Simulation summary

We ran r²SCAN, for the best-conducting or the mean polarisation on PtNb in P4/mmm, no. 123 and found that its energy of the first plasmon for the polarisation of highest conductivity or averaged over polarisations is 13.53 eV. When BiBaLiTe in P4/nmm, no. 129 is calculated with r²SCAN+rVV10, for the best-conducting or the mean polarisation, the energy of the first plasmon for the polarisation of highest conductivity or averaged over polarisations is 2.11 eV. When ThSi2-type barium digermanide in I41/amd, no. 141 is calculated with r²SCAN, for the best-conducting or the mean polarisation (remark: above a zero of ε1 at 0.59 eV that is too damped to count), the energy of the first plasmon for the polarisation of highest conductivity or averaged over polarisations is 11.74 eV. When Ba3Ge5 in Cmcm, no. 63 is calculated with r²SCAN, for the best-conducting or the mean polarisation (remark: above a zero of ε1 at 0.48 eV that is too damped to count), the energy of the first plasmon for the polarisation of highest conductivity or averaged over polarisations is 11.62 eV. When TiGaAl in I41/amd is calculated with r²SCAN, for the best-conducting or the mean polarisation (remark: above a zero of ε1 at 0.99 eV that is too damped to count), the energy of the first plasmon for the polarisation of highest conductivity or averaged over polarisations is 16.27 eV. When TiSCl in Pmmn, no. 59 (wavelength: 443, thickness: 10) is calculated with r²SCAN, for the best-conducting or the mean polarisation, the energy of the first plasmon for the polarisation of highest conductivity or averaged over polarisations is 1.85 eV. We ran PBE, for the best-conducting or the mean polarisation on Li3F2 in P-3m1 (wavelength: 633, thickness: 10) and found that its energy of the first plasmon for the polarisation of highest conductivity or averaged over polarisations is 3.19 eV and its photon energy for an interband contribution of 1 to the imaginary permittivity (light polarized along the best-conducting direction or polarization-averaged) is 10.01 eV. When BaCaAc2Te4 in R-3m is calculated with r²SCAN+rVV10, for the best-conducting or the mean polarisation, the energy of the first plasmon for the polarisation of highest conductivity or averaged over polarisations is 1.61 eV. When half-Heusler PdTiSb is calculated with r²SCAN, for the best-conducting or the mean polarisation (remark: above a zero of ε1 at 0.84 eV that is too damped to count), the energy of the first plasmon for the polarisation of highest conductivity or averaged over polarisations is 14.63 eV. When HgAu2K3 in Cmcm, no. 63 is calculated with r²SCAN+rVV10, for the best-conducting or the mean polarisation, the energy of the first plasmon for the polarisation of highest conductivity or averaged over polarisations is 7.06 eV. When PtLuGe in Pnma, no. 62 is calculated with r²SCAN, for the best-conducting or the mean polarisation, the energy of the first plasmon for the polarisation of highest conductivity or averaged over polarisations is 16.61 eV. When InPd2Th2 in P4/mbm, no. 127 is calculated with r²SCAN, for the best-conducting or the mean polarisation, the energy of the first plasmon for the polarisation of highest conductivity or averaged over polarisations is 12.96 eV.